First-principles data

CsKAg2Te2 in P-3m1
functional: r²SCAN
bulk modulus: 26 GPa

AlB7N8 in P3m1, -1% (0001) biaxial strain
functional: GFN1-xTB (tight binding)
energy relative to the unstrained cell: 3.495 meV/atom
mean in-plane stress, positive in tension: -8.743 GPa